r2SCAN+rVV10 run on As1 La3 Se3 (space group R3c) finished: volume per atom = 26.7 Å3/atom
DFT-r2SCAN run on ScAlHf2N2 (space group P63/mmc), (10-11) surface finished: surface energy = 1.83 J/m^2
DFT-r2SCAN run on Be7 Mg1 P16 Si8(1 0 1) slab (space group P-4) (remark: may be polar) finished: surface energy = 1.43 J/m^2
DFT-r2SCAN run on In2 Mo4 N3 (space group P-6m2) finished: bulk modulus B = 204 GPa